First-principles data

A neutral P vacancy (site 1 of 2) in Na2CaP2O7 (P-1) (48-atom cell) was studied in GGA-PBEsol, where its net spin moment of the cell equals 5 μB and its largest spin moment on one atom equals 1.405 μB.